| Crystal | Space group | Functional | Result |
|---|---|---|---|
| Ta3MoSe6Te2 | Pmm2 | r2SCAN+D3(BJ) | mass per unit volume 8.171 g/cm3; mean nearest-neighbor separation 2.602 Å; unit-cell edge length a 3.471 Å; b-axis lattice constant 13.25 Å; cell length c 6.042 Å; mean bond length between the Ta site and its 6 nearest neighbours 2.651 Å |
| La3PdGa5 intermetallic | P-62m | DFT (r2SCAN) | mass per unit volume 7.085 g/cm3; mean nearest-neighbor separation 2.871 Å; unit-cell edge length a 7.253 Å; cell length c 4.484 Å; mean bond length between the Pd site and its 9 nearest neighbours 2.858 Å |
| CaLiSb2 (calcium lithium antimonide) | I4/mmm | DFT (PBEsol) | mass per unit volume 4.925 g/cm3; mean nearest-neighbor separation 2.936 Å; unit-cell edge length a 4.337 Å; cell length c 20.84 Å; mean bond length between the Li site and its 8 nearest neighbours 2.902 Å |
| LaTiAgN (lanthanum titanium silver nitride) | Cmcm | DFT (r2SCAN) | mass per unit volume 7.009 g/cm3; mean nearest-neighbor separation 2.381 Å; unit-cell edge length a 3.366 Å; b-axis lattice constant 20.63 Å; cell length c 4.214 Å; mean bond length between the Ti site and its 4 nearest neighbours 2.114 Å |